Computed values

compound	case	theory	remark	energy of adsorption of the unreacted species (exothermic taken as negative) [eV]	net energy change from isolated reactants to isolated products [eV]	final-state energy with the by-product desorbed, referenced to the isolated reactants (best site found) [eV]	reaction energy from isolated reactants to adsorbed products (before desorption) [eV]	volatile by-product desorption energy [eV]
α-cristobalite SiO2(101) with a single-silanol surface concentration of 4.9 × 10¹⁴ cm⁻²	reaction O-ZnCl* + H2O → O-Zn(OH)* + HCl (co-reactant's ligand exchange; following O-H* + ZnCl2 → O-ZnCl* + HCl; the grafted Zn is bonded to one O and one OH of the surface), in-plane supercell area of 1.63 nm²	RPBE//r2SCAN+rVV10	not checked against measurements	-0.57	0.86	0.72	0.78	0.08